DFT results

compound & space group & system & functional & γ$_{surf}$ [J/m^2] \\
\hline
MgCrTi(PO$_4$)$_3$ & R3c, rhombohedral & (10$\bar{1}$4) facet & r2SCAN+U & 0.79 \\